orthorhombic Ti4N(100) surface (space group Cmmm), Ti-terminated, with Ti2N beneath
functional: r2SCAN
WF: 3.70 eV